Computed values

Crystal	Theory	Remark	Result
crystalline Os₃Rh electrode on a-HfSiO₄, interfacial oxygen 2 nm⁻²	DFT (r2SCAN)	a learned potential made the glass; this method failed its lab check	effective work function 5.264 eV
crystalline Mo3TaC4 on amorphous HfSiO4 with 4.5 O/nm² between them	DFT (r2SCAN)	a learned potential made the glass; this method failed its lab check	effective work function 4.648 eV
Ta₃Sn electrode on a-ZrO₂	DFT (r2SCAN)	a learned potential made the glass; this method failed a lab check: effective work function on HfO₂	effective work function 4.188 eV
crystalline TiAlN₂ electrode on a-Al₂O₃, interfacial oxygen 7 nm⁻²	DFT (r2SCAN)	a learned potential made the glass; this method failed its lab check	effective work function 6.490 eV
crystalline Ir₃Pt electrode on a-HfSiO₄, interfacial oxygen 4.5 nm⁻²	DFT (r2SCAN)	a learned potential made the glass; this method failed its lab check	effective work function 6.151 eV
Al₃In electrode on a-HfSiO₄	DFT (r2SCAN)	a learned potential made the glass; this method failed a lab check: effective work function on HfO₂	effective work function 3.922 eV
FeRe electrode on a-SiO₂	DFT (r2SCAN)	a learned potential made the glass	effective work function 4.083 eV; work function of the parted electrode 4.277 eV; unrelaxed work of separation 1.213 J/m²
crystalline TaTi electrode on a-Al₂O₃	DFT (r2SCAN)	a learned potential made the glass; this method failed its lab check	effective work function 3.862 eV
La₃Ti electrode on a-Al₂O₃	DFT (r2SCAN)	a learned potential made the glass; this method failed a lab check: effective work function on HfO₂	effective work function 3.414 eV
largely disordered Sr on amorphous HfO2 with 2 O/nm² between them	DFT (r2SCAN)	a learned potential made the glass; this method failed its lab check	effective work function 3.228 eV
crystalline Ir₃Re electrode on a-Al₂O₃	DFT (r2SCAN)	a learned potential made the glass; this method failed its lab check	effective work function 5.082 eV
RhTi electrode on a-SiO₂	DFT (r2SCAN)	a learned potential made the glass	effective work function 4.100 eV; work function of the parted electrode 3.654 eV
crystalline Mo₃TaN₄ electrode on a-Al₂O₃, interfacial oxygen 4.5 nm⁻²	DFT (r2SCAN)	a learned potential made the glass; this method failed its lab check	effective work function 4.928 eV
crystalline MoWC₂ electrode on a-ZrO₂, interfacial oxygen 7 nm⁻²	DFT (r2SCAN)	a learned potential made the glass; this method failed its lab check	effective work function 4.340 eV
crystalline V3ZrC4 on amorphous ZrO2	DFT (r2SCAN)	a learned potential made the glass; this method failed its lab check	effective work function 4.394 eV
largely disordered BeIr electrode on a-Al₂O₃, interfacial oxygen 4.5 nm⁻²	DFT (r2SCAN)	a learned potential made the glass; this method failed its lab check	effective work function 4.550 eV
Pb₃Zr electrode on a-ZrO₂	DFT (r2SCAN)	a learned potential made the glass; this method failed a lab check: effective work function on HfO₂	effective work function 3.879 eV
Fe₃Re electrode on a-ZrO₂	DFT (r2SCAN)	a learned potential made the glass; this method failed a lab check: effective work function on HfO₂	effective work function 4.276 eV
Al₃Be electrode on a-HfO₂	DFT (r2SCAN)	a learned potential made the glass; this method failed a lab check: effective work function on HfO₂	effective work function 3.393 eV
largely disordered PtZr electrode on a-HfSiO₄	DFT (r2SCAN)	a learned potential made the glass; this method failed its lab check	effective work function 3.988 eV
crystalline Ti₃ZrN₄ electrode on a-HfSiO₄, interfacial oxygen 4.5 nm⁻²	DFT (r2SCAN)	a learned potential made the glass; this method failed its lab check	effective work function 5.033 eV
Ti₃Y electrode on a-ZrO₂	DFT (r2SCAN)	a learned potential made the glass; this method failed a lab check: effective work function on HfO₂	effective work function 3.589 eV
In3Ru on amorphous SiO2	DFT (r2SCAN)	a learned potential made the glass	effective work function 4.077 eV; work function of the parted electrode 4.052 eV; unrelaxed work of separation 0.078 J/m²
crystalline AuTa electrode on a-HfSiO₄, interfacial oxygen 7 nm⁻²	DFT (r2SCAN)	a learned potential made the glass; this method failed its lab check	effective work function 5.050 eV